Calculated properties

Formula  Case  Functional  Remark  Result
O vacancy near the interface of SiO2 on a Si0.75Ge0.25(001) layer strained to the Si lattice  2.0 Å into the amorphous SiO2 from interface 1, total charge +1, reaction: among the atoms of Si-H-Si, a step that breaks Si-H and forms Si-Si and O-H  HSE06  one path at one site in one model; the products have a lower arrangement; not checked against measurements  energy of the final state relative to the initial state 0.96 eV
Si3Ge (P-4m2 phase) in which phosphorus substitutes for 1.04% of the silicon (3.8×10²⁰ P atoms per cubic centimeter)  ordered alloy, q = 0 dopants in a periodic supercell, 4 Si first neighbours, undoped-host r2SCAN lattice parameters, -42m site symmetry, scalar-relativistic  LAK on r2SCAN geometries  not checked against measurements; another form is close in energy, and other methods may prefer it  EF relative to the CB edge (undoped host, rigid bands, equal number of added electrons) 0.268 eV; DOS(EF) of the pristine host under equivalent rigid-band electron doping 3.2e+21 per eV per cm³
CoSi2(111) with Si–Co–Si trilayer termination and 12.8 O atoms nm⁻² adsorbed on the initially clean surface  surface area of 1.10 nm² per cell  r2SCAN+rVV10  a rebuilt layer, which a real surface needn't reach  number of cleaved back bonds in the supercell 32
gaseous ZnMe(NiPr2)  name: (diisopropylamido)(methyl)zinc  binary-encounter-Bethe (BEB) theory on G0W0 levels//ωB97X-D3(BJ)  not checked against measurements  electron collisional ionisation rate coefficient in a Maxwellian plasma with kT_e = 2 eV 8.2e-16 m³/s; electron collisional ionisation rate coefficient in a Maxwellian plasma with kT_e = 3 eV 5.7e-15 m³/s; electron collisional ionisation rate coefficient in a Maxwellian plasma with kT_e = 5 eV 3.5e-14 m³/s; electron collisional ionisation rate coefficient in a Maxwellian plasma with kT_e = 10 eV 1.8e-13 m³/s
aqueous HCl-assisted H2O2 oxidation of the Si-H bond of Si(GeH3)3-H, a cluster model for SiGe  3 extra waters included explicitly, relative to the preassociated etchant at 1 M, single-step oxidation path  r2SCAN-D4/SMD//B3LYP-D4  this method missed its lab check  free energy of the pre-reaction complex with respect to the isolated reactants at 25 °C 28.9 kJ/mol; transition-state Gibbs free energy relative to separated reactants, Si-O and H-O formation, Si-H and O-O cleavage and H transfer at 25 °C 83.6 kJ/mol; free energy of the product complex with respect to the isolated reactants at 25 °C -393.4 kJ/mol
wurtzite AlN with Ti on 2.08% of the cation sites and C on 2.08% of the anion sites  stress-free, one quasi-random Al47TiCN47 cell, uniform polarization reversal through the layered hexagonal structure  LDA  the same calculation in r2SCAN+rVV10 missed its lab check; real films switch at far lower fields  Ec,int from the path's maximum slope, forward direction 26.5 MV/cm; intrinsic coercive field for backward switching, from the steepest slope of the energy path 25.4 MV/cm
reaction Ir(EtCp)(cod)* → Ir(cod)* + (EtCp)* on Ir(211) precovered with 7.7 CO per nm²  1.82 nm² cell, cod: 1,5-cyclooctadiene  harmonic transition-state theory on r2SCAN+rVV10//rev-vdW-DF2  the same calculation in rev-vdW-DF2 missed its lab check on clean surfaces' barriers; any barrier to entering the layer is left out; DFT didn't follow the whole path; may be too fast, as any rise to the separated fragments isn't counted  log10 of the reactive sticking probability at 300 °C, assuming no blocking by the layer 0.0
a bilayer of GaSe-type GaInS2 (S-Ga-In-S from the bottom) in AbbA BaaB stacking  sites lettered from the bottom, anions in capitals  rev-vdW-DF2  not checked against measurements  interlayer separation measured between the facing planes of atoms 3.066 Å; electrostatic potential of the top vacuum region relative to the bottom one -643.0 mV; interlayer shear mode of rigid layers 14.4 1/cm; LB mode frequency (rigid-layer approximation) 29.0 1/cm